[r²SCAN] (210) Co2Si-type dinickel germanide surface, no spin: work function = 4.87 eV
[r²SCAN] Sr3YbO4 (Pm-3m), (211) surface: work function = 2.48 eV
[r²SCAN] (10-10) ThGe surface (P63/mmc): work function = 3.36 eV
[r²SCAN] (010) BaY3Pt4 surface (Pmn21): work function = 1.74 eV
[r²SCAN] TiGe2 (Cmcm), (021) surface: work function = 4.69 eV
[r²SCAN] (100) Mn2TiTe4 surface (Pnma): work function = 5.09 eV
[r²SCAN] (010) Sc2FeRu2Al surface (Cmcm): work function = 3.65 eV
[r²SCAN] (10-1) MgIrO4 surface (P21/c): work function = 6.26 eV